- Ta5Al2C3 in R-3m: SevenNet-l3i5 (machine-learned potential) bulk elastic modulus 194 GPa
- Sr5Bi2OSe in P4/mmm: r²SCAN bulk elastic modulus 41 GPa
- HgP2 in R3m: rev-vdW-DF2 bulk elastic modulus 31 GPa
- Co2Pt2Ni3 in Cmmm: MACE-MPA-0 (machine-learned potential) bulk elastic modulus 216 GPa
- Hf2TaMn3 in R-3m: GGA-PBEsol bulk elastic modulus 192 GPa
- Fe5Al6 in Immm: PET-OMat-S (machine-learned potential) bulk elastic modulus 138 GPa
- NbReS3Se in P3m1: rVV10 bulk elastic modulus 47 GPa
- YNiIn5 in P4/mmm: PET-OMat-S (machine-learned potential) bulk elastic modulus 61 GPa
- Sc2Hf2Pd9Pt3 in Fmm2: PET-OMat-S (machine-learned potential) bulk elastic modulus 171 GPa
- CaPbSn2O6 in Fm-3m: SevenNet-l3i5 (machine-learned potential) bulk elastic modulus 145 GPa
- YCo2As2 in I4/mmm: r²SCAN bulk elastic modulus 130 GPa
- SbIn3Te6 in P21/m: SevenNet-l3i5+D3(BJ) (machine-learned potential) bulk elastic modulus 25 GPa
- Mo2W5 in R-3m, on the lattice of Ta2W5: PET-MAD-S 1.6 (machine-learned potential) bulk elastic modulus 205 GPa
- Nb2Co7 in C2/m: MACE-MPA-0 (machine-learned potential) bulk elastic modulus 236 GPa
- NbMoCo6 in P-6m2: MACE-MPA-0 (machine-learned potential) bulk elastic modulus 233 GPa
- Mn3Pt2Fe3 in R-3m: MACE-MPA-0 (machine-learned potential) (remark: not the ground state) bulk elastic modulus 167 GPa